CdAs2 (space group I4122), uniaxial strain ε = -1.6% along [110]
functional: r2SCAN
average transverse strain: 0.296 %

Mg3CdTeS3 (space group R3m), uniaxial strain ε = +1% along [11-20]
functional: r2SCAN
average transverse strain: -0.344 %